Computed values

Tl$_2$UZr$_2$Se$_6$ (#12) by r2SCAN+rVV10 => Tl 6s projected DOS at the Fermi level (states/eV per Tl atom) 0.009, Tl 6p projected DOS at the Fermi level (states/eV per Tl atom) 0.075, U 6d projected DOS at the Fermi level (states/eV per U atom) 0.55, U 5f projected DOS at the Fermi level (states/eV per U atom) 0.38, Zr 4d projected DOS at the Fermi level (states/eV per Zr atom) 1.15, Se 4p projected DOS at the Fermi level (states/eV per Se atom) 0.087
Th$_2$S$_3$ (#62) by r²SCAN => Th 6d projected DOS at the Fermi level (states/eV per Th atom) 0.56, Th 5f projected DOS at the Fermi level (states/eV per Th atom) 0.36, S 3p projected DOS at the Fermi level (states/eV per S atom) 0.043
Pt$_3$In$_5$Sn (#15) by r²SCAN => Pt 5d projected DOS at the Fermi level (states/eV per Pt atom) 0.19, In 5s projected DOS at the Fermi level (states/eV per In atom) 0.068, In 5p projected DOS at the Fermi level (states/eV per In atom) 0.31, Sn 5s projected DOS at the Fermi level (states/eV per Sn atom) 0.058, Sn 5p projected DOS at the Fermi level (states/eV per Sn atom) 0.34
CaMnP2 (Pnma) by r²SCAN => Ca 3d projected DOS at the Fermi level (states/eV per Ca atom) 0.065, Mn 3d projected DOS at the Fermi level (states/eV per Mn atom) 0.015, P 3p projected DOS at the Fermi level (states/eV per P atom) 0.050
Sc$_2$GaBi (#63) by r²SCAN => Sc 3d projected DOS at the Fermi level (states/eV per Sc atom) 0.69, Ga 4s projected DOS at the Fermi level (states/eV per Ga atom) 0.008, Ga 4p projected DOS at the Fermi level (states/eV per Ga atom) 0.20, Bi 6s projected DOS at the Fermi level (states/eV per Bi atom) 0.002, Bi 6p projected DOS at the Fermi level (states/eV per Bi atom) 0.11
LuRhGe (#62) by r²SCAN => Lu 5d projected DOS at the Fermi level (states/eV per Lu atom) 0.37, Lu 4f projected DOS at the Fermi level (states/eV per Lu atom) 0.002, Rh 4d projected DOS at the Fermi level (states/eV per Rh atom) 0.33, Ge 4s projected DOS at the Fermi level (states/eV per Ge atom) 0.021, Ge 4p projected DOS at the Fermi level (states/eV per Ge atom) 0.25
SrNi$_2$Sb$_2$ (#139) by r²SCAN => Sr 4d projected DOS at the Fermi level (states/eV per Sr atom) 0.32, Ni 3d projected DOS at the Fermi level (states/eV per Ni atom) 0.57, Sb 5s projected DOS at the Fermi level (states/eV per Sb atom) 0.036, Sb 5p projected DOS at the Fermi level (states/eV per Sb atom) 0.31
Ca$_2$Rh$_4$ZnGe$_3$ (#115) by r²SCAN => Ca 3d projected DOS at the Fermi level (states/eV per Ca atom) 0.27, Rh 4d projected DOS at the Fermi level (states/eV per Rh atom) 0.38, Zn 3d projected DOS at the Fermi level (states/eV per Zn atom) 0.013, Ge 4s projected DOS at the Fermi level (states/eV per Ge atom) 0.048, Ge 4p projected DOS at the Fermi level (states/eV per Ge atom) 0.36
ZnGa$_5$Al$_2$ (#2) by r²SCAN => Zn 3d projected DOS at the Fermi level (states/eV per Zn atom) 0.012, Ga 4s projected DOS at the Fermi level (states/eV per Ga atom) 0.11, Ga 4p projected DOS at the Fermi level (states/eV per Ga atom) 0.23, Al 3p projected DOS at the Fermi level (states/eV per Al atom) 0.19
ScHfZr$_2$N (#123) by r²SCAN => Sc 3d projected DOS at the Fermi level (states/eV per Sc atom) 1.28, Hf 5d projected DOS at the Fermi level (states/eV per Hf atom) 0.64, Zr 4d projected DOS at the Fermi level (states/eV per Zr atom) 0.86, N 2p projected DOS at the Fermi level (states/eV per N atom) 0.059
SrAuGa (P63/mmc) by r²SCAN => Sr 4d projected DOS at the Fermi level (states/eV per Sr atom) 0.40, Au 5d projected DOS at the Fermi level (states/eV per Au atom) 0.098, Ga 4s projected DOS at the Fermi level (states/eV per Ga atom) 0.038, Ga 4p projected DOS at the Fermi level (states/eV per Ga atom) 0.98
Ca5Rh2Bi (I4/mcm) by r²SCAN => Ca 3d projected DOS at the Fermi level (states/eV per Ca atom) 0.29, Rh 4d projected DOS at the Fermi level (states/eV per Rh atom) 0.24, Bi 6s projected DOS at the Fermi level (states/eV per Bi atom) 0.035, Bi 6p projected DOS at the Fermi level (states/eV per Bi atom) 0.25
Mg4Rh2GaSi (P-6m2) by r²SCAN => Rh 4d projected DOS at the Fermi level (states/eV per Rh atom) 0.42, Ga 4s projected DOS at the Fermi level (states/eV per Ga atom) 0.071, Ga 4p projected DOS at the Fermi level (states/eV per Ga atom) 0.79, Si 3p projected DOS at the Fermi level (states/eV per Si atom) 0.58
La2Ni4CuB4 (C2/m) by r²SCAN => La 5d projected DOS at the Fermi level (states/eV per La atom) 0.54, La 4f projected DOS at the Fermi level (states/eV per La atom) 0.067, Ni 3d projected DOS at the Fermi level (states/eV per Ni atom) 0.53, Cu 3d projected DOS at the Fermi level (states/eV per Cu atom) 0.063, B 2p projected DOS at the Fermi level (states/eV per B atom) 0.23
LaFeNiAs$_2$ (#119) by r²SCAN => La 5d projected DOS at the Fermi level (states/eV per La atom) 0.56, La 4f projected DOS at the Fermi level (states/eV per La atom) 0.12, Fe 3d projected DOS at the Fermi level (states/eV per Fe atom) 0.80, Ni 3d projected DOS at the Fermi level (states/eV per Ni atom) 0.54, As 4s projected DOS at the Fermi level (states/eV per As atom) 0.023, As 4p projected DOS at the Fermi level (states/eV per As atom) 0.25
Ag5(SeO4)F2 (Amm2) by r²SCAN => Ag 4d projected DOS at the Fermi level (states/eV per Ag atom) 0.005, Se 4p projected DOS at the Fermi level (states/eV per Se atom) 0.006, O 2p projected DOS at the Fermi level (states/eV per O atom) 0.043, F 2p projected DOS at the Fermi level (states/eV per F atom) 0.021
Y$_3$Pd$_2$Si$_3$ (#63) by r²SCAN => Y 4d projected DOS at the Fermi level (states/eV per Y atom) 0.41, Pd 4d projected DOS at the Fermi level (states/eV per Pd atom) 0.16, Si 3p projected DOS at the Fermi level (states/eV per Si atom) 0.22
YSc$_2$Zn$_6$ (#191) by r²SCAN => Y 4d projected DOS at the Fermi level (states/eV per Y atom) 0.98, Sc 3d projected DOS at the Fermi level (states/eV per Sc atom) 1.25, Zn 3d projected DOS at the Fermi level (states/eV per Zn atom) 0.014
V$_6$Mo$_5$Al (#71) by r²SCAN => V 3d projected DOS at the Fermi level (states/eV per V atom) 0.78, Mo 4d projected DOS at the Fermi level (states/eV per Mo atom) 0.39, Al 3p projected DOS at the Fermi level (states/eV per Al atom) 0.24
Ti$_3$Zn$_5$ (#139) by r²SCAN => Ti 3d projected DOS at the Fermi level (states/eV per Ti atom) 0.83, Zn 3d projected DOS at the Fermi level (states/eV per Zn atom) 0.012
LaYNiCu (#216) by r²SCAN => La 5d projected DOS at the Fermi level (states/eV per La atom) 0.76, La 4f projected DOS at the Fermi level (states/eV per La atom) 0.11, Y 4d projected DOS at the Fermi level (states/eV per Y atom) 0.84, Ni 3d projected DOS at the Fermi level (states/eV per Ni atom) 0.51, Cu 3d projected DOS at the Fermi level (states/eV per Cu atom) 0.11
Pt$_5$AgZn$_6$ (#65) by r²SCAN => Pt 5d projected DOS at the Fermi level (states/eV per Pt atom) 0.16, Ag 4d projected DOS at the Fermi level (states/eV per Ag atom) 0.047, Zn 3d projected DOS at the Fermi level (states/eV per Zn atom) 0.007
Sr$_2$InHfO$_6$ (#14) by r²SCAN => Sr 4d projected DOS at the Fermi level (states/eV per Sr atom) 0.049, In 5s projected DOS at the Fermi level (states/eV per In atom) 0.004, In 5p projected DOS at the Fermi level (states/eV per In atom) 0.012, Hf 5d projected DOS at the Fermi level (states/eV per Hf atom) 0.028, O 2p projected DOS at the Fermi level (states/eV per O atom) 1.02
V$_2$MoCr$_8$ (#12) by r²SCAN => V 3d projected DOS at the Fermi level (states/eV per V atom) 0.97, Mo 4d projected DOS at the Fermi level (states/eV per Mo atom) 0.24, Cr 3d projected DOS at the Fermi level (states/eV per Cr atom) 0.26